Simulation summary

When the (311) surface of C15 LuRh2 (Fd-3m) (ending in Rh over Lu) is calculated with r²SCAN, the vacuum work function is 4.07 eV.

When the (110) facet of Tm3Ni6Al2 (Im-3m) (terminated by 2 Tm over 5 Ni) is calculated with r²SCAN, the vacuum work function is 3.41 eV.

When the (110) surface of Ni5Ga3 (Cmmm) (ending in half a plane of NiGa over Ni) is calculated with r²SCAN, the vacuum work function is 4.73 eV.

We ran r2SCAN+rVV10 on the (111) facet of Cr4GeTe8 (F-43m) (terminated by Cr over 3 Te) and found that its vacuum work function is 4.58 eV.

We ran r²SCAN on the (11-20) facet of LaMg4Cu (P-62m) (terminated by a half layer of Mg over 2 La) and found that its vacuum work function is 2.94 eV.

When the (001) facet of YMg2Pd (Cmcm) (terminated by Mg over YPd) is calculated with r²SCAN, the vacuum work function is 3.27 eV.

We ran r²SCAN on the (110) facet of α-CoSn3 (terminated by Sn over Sn and Co) and found that its vacuum work function is 4.32 eV.

We ran r2SCAN+rVV10 on the (110) facet of Ag2MgGeTe4 (I-42m) (terminated by Te over 2 Ag) and found that its vacuum work function is 5.59 eV.

We ran r²SCAN on the (001) facet of Y4GaCBi (Cmcm) (terminated by a half layer of Y over Y2GaCBi) and found that its vacuum work function is 2.15 eV.

When the (110) facet of Y4C5 (Pbam) (terminated by C over C and Y) is calculated with r²SCAN, the vacuum work function is 3.55 eV.

We ran r²SCAN on the (101) facet of SrMnCuGe2 (I-4m2) (terminated by Sr over Cu) and found that its vacuum work function is 1.83 eV.

When the (10-11) facet of Y2NS (R-3m) (terminated by a half layer of N over Y) is calculated with r²SCAN, the vacuum work function is 3.04 eV.

When the (101) facet of Y5AgTe4 (I4/m) (terminated by Y over Te and Y) is calculated with r2SCAN+rVV10, the vacuum work function is 2.93 eV.

When the (100) facet of TiW7 (Im-3m) (terminated by a half layer of W over TiW3) is calculated with r²SCAN, the vacuum work function is 3.75 eV.

We ran r²SCAN on the (100) facet of Tm2Mo2C3 (C2/m) (terminated by a half layer of C over Tm) and found that its vacuum work function is 4.47 eV.

When the (010) facet of Ba2YCu4O8 (Cmmm) (terminated by Ba over O) is calculated with r²SCAN, the vacuum work function is 2.19 eV.

When the (101) facet of Y2CoGa8 (P4/mmm) (terminated by Ga over Y) is calculated with r²SCAN, the vacuum work function is 3.40 eV.

When the (101) facet of SrN2 (I4/mmm) (terminated by N over N) is calculated with r²SCAN, the vacuum work function is 3.71 eV.

When the (10-14) surface of PtAgB (R-3m) (ending in B over Pt) is calculated with r²SCAN, the vacuum work function is 5.01 eV.

When the (001) facet of SmCoIn5 (P4/mmm) (terminated by SmIn over 2 In) is calculated with r²SCAN, the vacuum work function is 3.44 eV.

We ran r²SCAN on the (211) facet of Fe7Co (Im-3m) (terminated by 4 Fe over Fe3Co) and found that its vacuum work function is 4.01 eV.

When the (011) facet of CuMnO3F (Imma) (terminated by a half layer of F over O) is calculated with r²SCAN, the vacuum work function is 7.17 eV.

When the (010) facet of BaRhIn3 (Cmmm) (terminated by Ba over 2 In) is calculated with r²SCAN, the vacuum work function is 2.35 eV.

We ran r²SCAN on the (110) facet of SrCu3O4 (P4/mmm) (terminated by SrCuO2 over Cu2O2) and found that its vacuum work function is 3.45 eV.

We ran r2SCAN+rVV10 on the (001) facet of La6SiSe2S3 (C2/m) (terminated by La over Se) and found that its vacuum work function is 3.08 eV.

When the (10-11) facet of SrZr4Se8 (R-3m) (terminated by 2 Se over SrZr2) is calculated with r2SCAN+rVV10, the vacuum work function is 4.28 eV.

When the (110) facet of Cr3Ga (Pm-3n) (terminated by a half layer of Ga over 2 Cr) is calculated with r²SCAN, the vacuum work function is 4.26 eV.

We ran r²SCAN on the (001) facet of Sc2Zn5In (Amm2) (terminated by 2 Zn over Sc) and found that its vacuum work function is 4.27 eV.

We ran r²SCAN on the (001) facet of ZrIn (P4/mmm) (terminated by In over Zr) and found that its vacuum work function is 4.01 eV.

When the (011) facet of Tm-123 (Ba2TmCu3O7) (terminated by a half layer of Ba over Cu) is calculated with r²SCAN, the vacuum work function is 3.91 eV.

When the (100) surface of RhTaO4 (I41md) (ending in O over RhTaO2) is calculated with r²SCAN, the vacuum work function is 6.21 eV.

We ran r²SCAN on the (10-10) facet of MnRuAs (P-62m) (terminated by Mn over As) and found that its vacuum work function is 4.23 eV.